Calculated properties

## ZrBa₂GeO₆ [No. 225], neutral v_Ge, 40-atom cell, from the pure elements
PET-OMat-S (machine-learned potential) results
defect formation energy: 10.33 eV